{"compound": "ligand exchange between TaI5 and SiH3N(CH3)2 to give Ta(N(CH3)2)I4 and SiH3I in the gas phase", "method": "ωB97X-D3(BJ)", "internuclear separation of the reacting Ta–I bond in the first reactant [Å]": 2.61, "Mayer bond order of the first reactant's reacting tantalum–iodine bond": 1.26, "Hirshfeld partial charge on the Ta atom of the first reactant [e]": 0.34, "length of the reacting Si–N bond in the second reactant [Å]": 1.72, "MBO of the reacting Si–N bond in reactant 2": 1.11, "Hirshfeld partial charge on the Si atom of the second reactant [e]": 0.34}
{"compound": "polar orthorhombic (Pca21) ZrO2 with Al on 9.38% of the cation sites and V on 9.38% of the cation sites", "system": "0 GPa, Zr26Al3V3O64 quasirandom supercell, single configuration", "method": "r2SCAN+rVV10", "remark": "the polar phase is strongly distorted", "effective coordination number (ECN) of Al": 4.8, "mean bond length around Al [Å]": 1.902, "effective coordination number (ECN) of Zr": 6.2, "mean bond length around Zr [Å]": 2.122, "effective coordination number (ECN) of V": 4.5, "mean bond length around V [Å]": 1.807}
{"compound": "a-Ga2O3", "system": "Ga atom (bonded to 4 O; 3.05 Å from the defect) at interstitial H (charge -1; as a hydroxyl; nearest metals Ga at 2.5 Å, Ga at 2.6 Å, Ga at 2.6 Å, Ga at 2.7 Å and Ga at 3.0 Å)", "method": "r2SCAN meta-GGA", "remark": "not checked against measurements; a learned potential made the glass; metals trap two of the electrons, and in HSE06 such forms are almost never as stable as charge +1; without the cell's charged background, about 0.2 eV higher per unit of positive charge; with the core hole its sign may differ", "initial-state Ga 1s binding energy relative to the average for gallium in the defect-free film [eV]": -0.13, "initial-state ΔBE(Ga 1s) vs. the same atom without the defect [eV]": -0.23}
{"compound": "neutral Mn atom interacting with a neutral Tl atom in vacuum", "system": "lowest potential curve found, separated-atom asymptote set to zero", "method": "scalar-relativistic Hartree-Fock", "remark": "not checked against measurements; lacks spin-orbit coupling, which matters here", "pair interaction energy at an interatomic distance of 1 Å [eV]": 189.6, "pair interaction energy at an interatomic distance of 1.1 Å [eV]": 127.4, "pair interaction energy at an interatomic distance of 1.2 Å [eV]": 86.68, "pair interaction energy at an interatomic distance of 1.3 Å [eV]": 59.75, "pair interaction energy at an interatomic distance of 1.4 Å [eV]": 40.44, "pair interaction energy at an interatomic distance of 1.5 Å [eV]": 27.61}
{"compound": "oxygen incorporated interstitially at the coincidence phase boundary between Si-terminated, (111)-oriented CoSi2 and (0001)-oriented titanium", "system": "one impurity atom per 0.86 nm², near-coincidence match of 7:12 surface cells, in-plane rotation 10.9°, misfit accommodated by straining the titanium -2.2% and -2.2%", "method": "RPBE", "remark": "the same calculation in r2SCAN missed its lab check; an idealized interface, with no sites tried inside the Ti; the partner has distorted; the fracture surfaces are metastable; the interface was relaxed in a higher electronic state; the conductor would break within itself first", "solute-induced change in the work of separation per solute atom in the Rice-Wang model, solute on the CoSi2 side after fracture (negative = embrittling) [eV]": 2.76}
{"compound": "uncovered (111) face of aluminum", "system": "O atom (bonded to H and C, and to Al of the surface) of intact adsorbed MeOH, areal coverage of 0.91 per square nanometer", "method": "r2SCAN ΔSCF on r2SCAN+rVV10 geometries", "remark": "its lab check passed, but had no case like this", "Fermi-referenced O 1s XPS binding energy calibrated to a single measured peak [eV]": 534.17}
{"compound": "Co_3/h-BN monolayer", "system": "most favorable adsorption geometry found, cluster unreacted with the surface", "method": "rev-vdW-DF2", "remark": "the same calculation in r2SCAN+rVV10 missed its lab check", "binding energy per atom relative to isolated adatoms (positive = bound) [eV]": 1.57, "detachment energy of one atom to an isolated adatom [eV]": 2.19, "energy per atom relative to the bulk metal [eV]": 3.04, "energy released per atom on forming the adsorbed cluster from free gas-phase atoms (positive if exothermic) [eV]": 2.13}
{"compound": "amorphous In-Ga-Zn oxide (In:Ga:Zn = 3:1:2)", "system": "In atom (neighbours O at 2.04, 2.05, 2.13, 2.26 and 2.26 Å; nearest metal Zn at 2.77 Å), defect-free, quenched sample 4", "method": "LAK ΔSCF on r2SCAN geometries", "remark": "not checked against measurements; a learned potential made the glass", "In 3d core-level shift (CLS) from the mean In binding energy in the pristine film [eV]": -0.28}
{"compound": "gas-phase ion-pair dissociation e⁻ + MoO2Cl → MoO2⁺ + Cl⁻ + e⁻", "method": "PBE0-D3(BJ)//ωB97X-D3(BJ)", "remark": "not checked against measurements", "reaction threshold energy from thermochemistry at 0 K [eV]": 9.69}
{"compound": "Cl-substituted, initially bare wurtzite ZnO(10-10) (4.5 O nm⁻² removed, 2 Cl added per O removed)", "system": "removal of one surface atom as ZnCl2(g), lateral cell area of 1.34 nm²", "method": "r2SCAN+rVV10", "remark": "not checked against measurements; a rebuilt layer, which a real surface needn't reach; an upper bound", "minimum removal energy over the sites sampled, any ligands coming from the surface [eV]": 2.61}
{"compound": "ML SnSe2/ML In2S3 vdW heterostructure (In2S3 in the polar α-In2Se3 phase)", "system": "1×1 on 1×1 supercell, polar layer strained to match, polarization pointing away from SnSe2, which sits on the sixfold-coordinated side", "method": "rev-vdW-DF2", "remark": "not checked against measurements", "interlayer adhesion energy [meV/Å^2]": 17.69, "d_int (distance between the layers' facing atomic planes) [Å]": 2.900, "electrostatic potential offset of the upper vacuum from the lower vacuum [V]": -1.352}
{"compound": "MgO (magnesium oxide)", "system": "La_Mg, charge state +1, free-carrier scattering neglected, defect concentration 1 × 10²⁰ cm⁻³", "method": "HSE06 (partly with r2SCAN force constants) + T-matrix and Boltzmann transport", "remark": "the same calculation in r2SCAN missed its lab check on dopants that give free carriers; the defect's scattering is probably a little low", "κL reduction at 300 K [%]": 37, "defect-induced thermal resistivity at 300 K [m K/kW]": 11}
{"compound": "amorphous Al2O3 surface with an OH density of 7.2 nm⁻²", "system": "reaction [C6H5N]H* + HfCl4 → [C6H5N]HfCl3* + HCl at a full inhibitor layer of aniline (bound by aniline + OH* → C6H6N* + H2O; 4.5 per nm²), less one molecule per cell,, A = 1.11 nm², P = 10 Pa", "method": "transition-state theory on r2SCAN+rVV10", "remark": "not checked against measurements; one patch of a glass that a learned potential made; the slab has a lower form; with estimated vibrations", "log₁₀ of the net reaction rate per surface site (s⁻¹) at 150 °C, side reactions ignored": -7.2, "log₁₀ of the net reaction rate per surface site (s⁻¹) at 250 °C, side reactions ignored": -3.5, "log₁₀ of the net reaction rate per surface site (s⁻¹) at 350 °C, side reactions ignored": -2.5}
{"compound": "InP (F-43m) with C on 1.56% of the P sites (3.1×10²⁰ cm⁻³)", "system": "periodic array of neutral dopants, at the undoped r2SCAN+rVV10 lattice, no spin-orbit coupling", "method": "TASK on r2SCAN geometries", "remark": "not checked against measurements", "penetration of the Fermi level into the valence band [eV]": 0.113, "depth of EF below the CB edge [eV]": 1.865}
{"compound": "elementary step HCO* → CO* + H* on the Si-terminated (011) surface of MnP-type RhSi (axes b < a < c)", "method": "RPBE//rev-vdW-DF2", "transition-state energy relative to the adsorbed reactant [eV]": 0.69}
{"compound": "beta-silicon nitride", "space_group": "P63/m, hexagonal", "system": "H_i–Al_Si pair, -1 charge state, S = 1/2, symmetry close to Cs", "method": "r2SCAN on HSE06 geometries", "remark": "this charge is never the stable one", "N↑ − N↓ summed over all Al atoms [electrons]": 0.00, "N↑ − N↓ summed over all H atoms [electrons]": 0.78, "N↑ − N↓ summed over all N atoms [electrons]": 0.22, "N↑ − N↓ summed over all Si atoms [electrons]": 0.00}
{"compound": "thermal ALD of Mo on Mo(110) from MoCl4, then B2H6", "system": "doses: 10 Pa for 2 s then 100 Pa for 10 s, with 5 s purges", "method": "a mean-field microkinetic model on RPBE//rev-vdW-DF2 (worse than guessing on published processes)", "remark": "this model missed its lab check", "bottom of the ALD process temperature window, scan of 50–400 °C [°C]": 175, "ALD process window, max. temperature (50–400 °C scanned) [°C]": 400}
{"compound": "Cr diffusion along the Σ9 (221)[1-10] symmetric tilt grain boundary in fcc Au", "method": "DFT (PBEsol)", "remark": "the same calculation in r2SCAN missed its lab check", "Cr_Au–V_Au pair migration barrier along [1-10] [eV]": 0.58, "Cr_Au–V_Au pair migration barrier along [11-4] [eV]": 0.58}
{"compound": "interstitial O in amorphous In-Ga oxide (In:Ga = 1:5)", "system": "at a site where it rests at charge 0 as a peroxide ion, with O bonded to Ga at 1.99 Å, Ga at 2.07 Å, and O bonded to Ga at 1.88 Å, Ga at 2.34 Å", "method": "r2SCAN meta-GGA", "remark": "a learned potential made the glass; not checked against measurements, and a related check on crystals missed; the RPA puts such levels lower in energy; one site in one model", "transition level ε(2-/0) measured down from the CBM [eV]": 1.75}
{"compound": "OH-terminated amorphous SiO2 (4.1 OH nm⁻²)", "system": "C atom (in CH3O3S; bonded to 3 H and S) of the adsorbed product of the step OH* + MeSO3H → O3SMe* + H2O, areal coverage of 0.69 per square nanometer", "method": "r2SCAN ΔSCF on r2SCAN+rVV10 geometries", "remark": "its lab check passed, but had no case like this; one small patch, and a learned potential made the glass; the surface is metastable, as it has a lower form; the product may have lower forms", "C 1s XPS binding energy referred to the vacuum level of the surface before adsorption and calibrated to a single measured peak [eV]": 292.09}
{"compound": "bond scission in a free Mg(OAc) molecule yielding Mg and OAc", "method": "r2SCAN-D4//ωB97X-D3(BJ)", "remark": "not checked against measurements", "D_0 [eV]": 3.58}
{"compound": "reaction Ru(EtCp)* → Ru(cyclo[C(CHCH3)CHCHCHCH])* + H* on Ru/Si-terminated CsCl-type RuSi(110)", "method": "harmonic transition-state theory on r2SCAN+rVV10//rev-vdW-DF2", "remark": "the same calculation in rev-vdW-DF2 missed its lab check on barriers", "log10(kf/s⁻¹) at 200 °C": 1.7, "log10(kf/s⁻¹) at 300 °C": 3.6, "log10(kf/s⁻¹) at 400 °C": 5.0, "log10 of the reverse rate constant in s⁻¹ at 300 °C, per site at unit coverages": 7.9}
{"compound": "interstitial F at the coincidence interface of Si-terminated CoSi2(111) with N-terminated wurtzite AlN(000-1)", "system": "areal solute density 1/1.10 nm⁻², commensurate 9:13 surface cells, θ = 13.9°, ε(AlN) = 0.7%, 0.7%", "method": "DFT (PBEsol)", "remark": "not checked against measurements; an idealized interface, with no sites tried inside the AlN", "ΔE_seg for the preferred segregation site, vs an interstitial site in bulk CoSi2 (<0 = bound) [eV]": -2.76}
{"compound": "a-In2O3", "system": "O atom (bonded to 4 In; 2.59 Å from the defect) at an O vacancy (charge +2; the missing O was bonded to 4 In; nearest metals In at 2.5 Å, In at 2.6 Å, In at 2.6 Å, In at 2.8 Å and In at 3.3 Å)", "method": "r2SCAN meta-GGA", "remark": "such values missed their lab check; a learned potential made the glass", "¹⁷O NMR quadrupolar coupling parameter C_Q [MHz]": 2.52, "η (EFG)": 0.24}